KAl2GeAs (P-3m1) / HSE06 / calculated smallest direct band-gap energy Eg,dir: 0.65 eV
Ge3As2P (C2/m) / HSE06 / calculated bandgap energy: 0.8 eV